Computed values

According to PBEsol ΔSCF on r2SCAN geometries, a Ti atom (bonded to 1 H at 1.97 Å and 5 N at 2.02 to 2.17 Å; bonded to the added H; 4.1 Å into the electrode from the electrode's outer plane) at interstitial H (2.7 Å into the electrode from the electrode's outer plane) in a stack of monoclinic HfO2(010) between TiN(001) electrodes with 3.7 more O per nm² (remark: atoms' shifts narrowly missed their lab check; one small model of the interface) has a core-level Ti 2p binding-energy shift (relative to the same atom without the defect) of -0.18 eV, an initial-state part of the Ti 2p shift (relative to the same atom without the defect) of -0.20 eV and a final-state (screening) part of the Ti 2p shift (relative to the same atom without the defect) of 0.02 eV.
At the r2SCAN meta-GGA level, an Au dopant on a Ga site in Ga1 N1 (in its lowest form at each charge) (remark: not checked against measurements) shows a relaxation volume (charge +1, Fermi level at the valence band top) of 8.0 Å³, a relaxation volume (charge +1, Fermi level at the conduction band bottom) of 13.8 Å³, a slope of the formation energy with tensile biaxial strain in the (001) plane (charge +1, Fermi level at the valence band top) of -169 meV/% and a slope of the formation energy with tensile strain under uniaxial stress along [100] (charge +1, Fermi level at the valence band top) of -57 meV/%.
At the r2SCAN+rVV10 level, 1,3-dimethylimidazol-2-ylidene adsorbed on β-Si3N4(0001) with 6.0 F and 6.0 NH per nm² (coverage 0.67 per nm², intact) (remark: not checked against measurements) shows an adsorption energy (negative if bound) of -0.62 eV.
According to r2SCAN ΔSCF on r2SCAN+rVV10 geometries, a C atom (in C2H5Zn; bonded to 2 H, C and Zn) of reacted ZnEt2 (split into C2H5Zn (on Ge) and C2H5 (on Si)) on dimerized (100) surface of Si<sub>0.5</sub>Ge<sub>0.5</sub> with (2×1) periodicity and one hydrogen atom adsorbed on each dimer atom (coverage 0.82 per nm²) (remark: not checked against measurements; one random arrangement of the alloy; other products may be lower) has an initial-state part of the C 1s shift (relative to C bonded to 2 H, C and Zn in gaseous ZnEt2) of 0.67 eV.
According to r2SCAN+rVV10//rev-vdW-DF2, the bond-breaking step SiH<sub>4</sub>* → SiH<sub>3</sub>* + hydrogen adatom on molybdenum (110) with a preadsorbed (CH<sub>3</sub>)<sub>3</sub>CN density of 1.7 nm⁻² (1.75 nm² cell) (remark: the same calculation in rev-vdW-DF2 missed its lab check on clean surfaces' barriers; an adsorbed state may be short-lived; no saddle was found on the path) has an energy of the proposed path's top above the separately adsorbed products of 0.40 eV.
At the rev-vdW-DF2 level, Al(CH<sub>3</sub>)Cl<sub>2</sub>_ad → Al(CH<sub>3</sub>)Cl_ad + Cl_ad on Al-terminated γ-TiAl (110) shows a Al-Cl distance in the transition state (breaking bond) of 3.21 Å, a magnitude of the transition state's imaginary frequency (rigid slab) of 63 cm-1, a net Bader charge on the adsorbate in the transition state of -1.33 e and a zero-point correction to the forward barrier of -0.01 eV.
According to PBEsol ΔSCF on r2SCAN+rVV10 geometries, a C atom (bonded to 2 H, N and C, and to Hf of the surface) of intact adsorbed Hf(NEtMe)4 on clean monoclinic HfO<sub>2</sub>(-111) surface (coverage 0.76 per nm²) (remark: not checked against measurements) has a core-level C 1s binding-energy shift (relative to C bonded to 2 H, N and C in gaseous Hf(NEtMe)4) of 0.01 eV.
According to DFT (PBEsol), randomly placed interstitial O atoms in TiSi2 (Fddd) (11.9 per 100 lattice sites) (remark: the interstitials may not be on their most stable site; not fully relaxed) has a shortest distance from O to the nearest O of 2.36 Å, a shortest distance from O to the nearest Ti of 1.92 Å, a shortest distance from O to the nearest Si of 1.66 Å, a shortest distance from Ti to the nearest Ti of 2.92 Å, a shortest distance from Ti to the nearest Si of 2.37 Å and a shortest distance from Si to the nearest Si of 2.29 Å.